First-principles data

- Hg$_{3}$Zn$_{5}$SSe$_{7}$ in Pm, neutral interstitial Li atom, vs. pure elements, 32 atoms/cell: HSE06 hybrid DFT (remark: doubtful: it includes the strain energy of another functional's geometry) defect formation enthalpy ΔH$_{f}$ 0.04 eV